Computed values

With DFT (PBEsol), we obtain for IrCo2PdSi4 [Pm] a density ρ of 8.535 g/cm³, an average nearest-neighbor distance of 2.310 Å, a lattice parameter along the a axis of 5.316 Å, a length of lattice vector b of 3.210 Å, a c-axis lattice parameter of 6.031 Å and an interaxial angle β in the conventional cell of 90.85 °.
With DFT (PBE), we obtain for MgTe [Fm-3m] a density ρ of 4.727 g/cm³, an average nearest-neighbor distance of 2.988 Å, a lattice parameter along the a axis of 5.976 Å and a d_min(Mg–any atom) of 2.988 Å. In the lab, MgTe (hexagonal, P63mc) shows a density of 3.86 g/cm³.